{"formula": "fluorinated α-Al2O3(0001), with 15.3 bridging F per nm²", "case": "recoil ejection of AlF from the surface, kick along the outward normal to the group AlF as a whole with ligands that it shared with its neighbours, which has 3 Al-O, 2 Al-F and 1 F-Al bonds to the surface and whose Al lies 0.84 Å below the highest atom, 1.37 nm² cell at 0 K, one trajectory after a recoil of 7.416 eV", "xc": "r²SCAN molecular dynamics", "remark": "may be off, as the trajectory didn't conserve energy well", "greatest force pulling the AlF back [eV/Å]": 5.86, "rise of the AlF at the greatest force [Å]": 0.420, "angle of its flight from the normal (as the AlF3 comes clear) [degrees]": 28, "kinetic energy of its lateral motion (as the AlF3 comes clear) [eV]": 0.15, "kinetic energy of its rotation and vibration (as the AlF3 comes clear) [eV]": 0.84, "kinetic energy of the slab (as the AlF3 comes clear) [eV]": 0.67}